1. NaSbO$_2$ [C2/c, no. 15]: PBE0 computed band gap 3.0 eV
2. Zn3SeC3 [P-6m2]: HISS computed band gap 0.0 eV
3. TiO$_2$ [I4/m, no. 87], at the lattice parameters of GeO$_2$: DD-r²SCANH computed band gap 4.8 eV [measured: unstrained TiO2 (anatase, I41/amd): band gap 3.2 eV]
4. RbNa$_2$AgO$_2$ [Pnnm, no. 58]: PBE0+SOC computed band gap 3.8 eV
5. SiSb$_2$Se$_4$ [R$\bar{3}$m, no. 166]: MS-B86bl (remark: doubtful: the gap is so narrow that the bands may be crossed or inverted) computed band gap 0.1 eV
6. ordered Mg$_{0.5}$Zn$_{0.5}$RhN [P4/mmm, no. 123]: HSE12s computed band gap 0.0 eV
7. SrAuPtSi$_2$ [I$\bar{4}$m2, no. 119]: HSE06 hybrid DFT computed band gap 0.0 eV
8. ordered Sc$_{0.75}$Ga$_{0.25}$N [C2/m, no. 12]: SOGGA computed band gap 0.4 eV
9. Li2In2Se3Te [C2]: HSE06 hybrid DFT computed band gap 2.4 eV
10. ordered In$_{0.4}$Ga$_{0.6}$P$_{0.8}$Sb$_{0.2}$ [Cm, no. 8]: HSEsol computed band gap 1.4 eV
11. thortveitite (Sc$_2$Si$_2$O$_7$), 12 GPa: DD-RSH-CAM computed band gap 8.9 eV
12. HfZr2S3Se3 [P3m1]: evGW0@r²SCAN computed band gap 1.5 eV
13. ScGaAlN$_3$ [I4mm, no. 107]: DD-PBE0 computed band gap 1.5 eV
14. VSiC2 [R3m], on the lattice of MoSiC2: PBEsol+DMFT computed band gap 0.0 eV
15. MnPt$_8$ [I4/mmm, no. 139], applied [100]–[001] shear of +2.25%: HSE06 hybrid DFT computed band gap 0.0 eV
16. SnGe$_3$Si$_8$ [P3m1, no. 156]: r²SCAN+SOC (remark: doubtful: the gap is so narrow that the bands may be crossed or inverted) computed band gap 0.1 eV
17. Li$_4$AgCl$_5$ [R3m, no. 160], under uniaxial strain of +2% in the [1$\bar{1}$00] direction: evGW0@r²SCAN computed band gap 5.5 eV
18. Cs$_2$NaScH$_6$ [Fm$\bar{3}$m, no. 225]: r²SCAN+D3(BJ) computed band gap 3.3 eV
19. Mg3HfTi2Ir3Al3 [Imm2]: mBEEF computed band gap 1.1 eV
20. Ba$_6$SeTe$_3$S$_2$ [C2, no. 5]: HSE06 hybrid DFT computed band gap 2.3 eV
21. ordered In$_{0.25}$Al$_{0.75}$P [Pmm2, no. 25]: HISS computed band gap 2.4 eV
22. Al$_6$Si$_5$ [R$\bar{3}$c, no. 167], at the lattice parameters of Al$_6$Ge$_5$: GW (G0W0@r²SCAN) computed band gap 0.9 eV
23. ordered La$_2$Se$_{1.5}$S$_{1.5}$ [Pmc2$_1$, no. 26]: HSE06 hybrid DFT computed band gap 1.5 eV
24. Ba2SrCaSe4 [P2/m]: r²SCAN+D3(BJ) computed band gap 2.3 eV